{"compound": "MgZn4O5", "space_group": "C2/m", "system": "(100) surface, 17.4 Å film", "method": "r²SCAN", "average nearest-neighbor distance ⟨dNN⟩ [Å]": 2.031, "slab thickness between the outermost nuclei [Å]": 16.32, "minimum distance between any two atoms [Å]": 1.846}